{"formula": "potassium iridium selenide (KIrSe2)", "sg": "R-3m, rhombohedral", "xc": "BLYP", "remark": "without LO-TO splitting", "highest-frequency Γ mode without LO–TO splitting [1/cm]": 198}
{"formula": "BiO8SbY2", "sg": "Cmmm, orthorhombic", "xc": "r2SCAN", "harmonic mean of the directional hole effective masses [m_e]": 2.045, "Hill-averaged shear modulus GH [GPa]": 72.53, "VRH Young's modulus [GPa]": 189.2, "ν_VRH": 0.304, "polycrystalline P-wave velocity [km s⁻¹]": 6.364, "isotropic aggregate VS [km s⁻¹]": 3.378}
{"formula": "lutetium iron zinc oxide (Lu2FeZnO6)", "sg": "R-3, rhombohedral", "xc": "r2SCAN", "magnetization M [μ_B/atom]": 0.40}
{"formula": "HgIn4SSb4", "sg": "R3m, rhombohedral", "xc": "TM", "atomic volume [A^3/atom]": 32.9}
{"formula": "indium gallium aluminum phosphide (InGa2AlP4)", "sg": "P-4m2, tetragonal", "case": "-0.5% biaxial strain in the (001) plane", "xc": "GFN1-xTB (tight binding)", "atomic volume [A^3/atom]": 22.8}
{"formula": "CaF6Ge", "sg": "R-3, rhombohedral", "case": "on the lattice of SrGeF6", "xc": "PBEsol", "average nearest-neighbor distance ⟨dNN⟩ [angstrom]": 1.869, "mean distance between the calcium site and the 6 closest atoms [angstrom]": 2.261}
{"formula": "tin lead oxide (Sn3Pb5O12)", "sg": "P1, triclinic", "case": "-0.5% biaxial strain in the (001) plane", "xc": "r2SCAN+SOC", "theoretical E_gap [eV]": 1.12}
{"formula": "YIn", "sg": "Pm-3m", "case": "on the lattice of YAg", "xc": "PBEsol", "average DOS within approximately ±0.2 eV of the Fermi level [states/eV per atom]": 0.386, "mean carrier speed at the Fermi energy [10⁵ m/s]": 3.631, "intraband plasma frequency ωp (isotropic average) [eV]": 3.130, "orientationally averaged ρλ figure of merit [10⁻¹⁶ Ω m²]": 29.70}
{"formula": "Mo3WN2", "sg": "Pmm2", "case": "+1% uniaxial strain along [001]", "xc": "HSE06", "min. optical phonon freq. at Γ (imag. as negative) [1/cm]": 135.5}
{"formula": "CrSnO2", "sg": "P63/mmc", "xc": "LDA", "average DOS within approximately ±0.2 eV of the Fermi level [states/eV per atom]": 0.168, "spin polarisation of the electronic states near the Fermi level [%]": 40.66, "highest spin moment of any atom [μ_B]": 2.761}
{"formula": "hexagonal Gd2O3", "sg": "P-3m1", "xc": "rigid-ion Morse (force field)", "min. optical phonon freq. at Γ (imag. as negative) [1/cm]": 89.08}
{"formula": "intermetallic BaCa3Pd", "sg": "Pm-3m, cubic", "xc": "r2SCAN", "Hill-averaged shear modulus GH [GPa]": 11.21, "VRH Young's modulus [GPa]": 29.06, "elastic constant C11 [GPa]": 42.78, "elastic constant C12 [GPa]": 14.24, "elastic constant C44 [GPa]": 9.54, "ν_VRH": 0.296}
{"formula": "As2Ca2Mn3O2", "sg": "I-4m2, tetragonal", "xc": "PBEsol", "atomic volume [A^3/atom]": 14.6}
{"formula": "YNbN2", "sg": "P63/mmc", "xc": "r2SCAN", "unit cell dimension a [angstrom]": 3.188, "c lattice constant [angstrom]": 11.06, "D_calc [g/cc]": 7.156, "average nearest-neighbor distance ⟨dNN⟩ [angstrom]": 2.280}
{"formula": "calcium cadmium oxide (Ca2CdO3)", "sg": "Immm, orthorhombic", "xc": "PBEsol", "min. optical phonon freq. at Γ (imag. as negative) [1/cm]": 117.0, "orientationally averaged electronic relative permittivity εr,∞": 4.528, "polarization-averaged long-wavelength refractive index": 2.128}
{"formula": "ordered Zn0.75Cd0.25Se", "sg": "P-43m, cubic", "xc": "PET-OMAD-S+D3(BJ) (machine-learned potential)", "E_f [eV atom⁻¹]": -0.56}
{"formula": "indium aluminum phosphide (InAl2P3)", "sg": "Imm2, orthorhombic", "case": "-1.2% biaxial strain in the (001) plane", "xc": "SevenNet-0 (machine-learned potential)", "atomic volume [A^3/atom]": 22.2}
{"formula": "Cd2O4Si", "sg": "I4/mmm, tetragonal", "xc": "WC", "min. optical phonon freq. at Γ (imag. as negative) [1/cm]": 101.2}
{"formula": "Al5As2P2Sb", "sg": "R3m, rhombohedral", "xc": "HSE06", "theoretical lowest direct band-gap energy E_dir [eV]": 1.498, "harmonic mean of the directional hole effective masses [m_e]": 0.289}
{"formula": "MgO", "sg": "Fm-3m", "case": "+3% shear strain between [001] and [110]", "xc": "r2SCAN", "E_strain [meV atom⁻¹]": 4.086, "stress in shear [GPa]": 4.701}
{"formula": "scandium gallium silicide (Sc4Ga3Si5)", "sg": "Cm, monoclinic", "xc": "PBEsol", "isotropic aggregate VS [km s⁻¹]": 3.661, "Debye temperature from elastic constants [K]": 472.3}
{"formula": "Cd2ClI5Mn", "sg": "Cm, monoclinic", "case": "-1.5% uniaxial strain along [100]", "xc": "DSH", "highest spin moment of any atom [μ_B]": 4.686}
{"formula": "hafnium vanadium nitride (Hf3VN4)", "sg": "Pmmm, orthorhombic", "xc": "PBEsol", "min. optical phonon freq. at Γ (imag. as negative) [1/cm]": 109.2}
{"formula": "calcium copper nitride (CaCuN)", "sg": "P4_2/mmc, tetragonal", "xc": "TASK", "remark": "doubtful", "harmonic mean of the directional hole effective masses [m_e]": 1.542}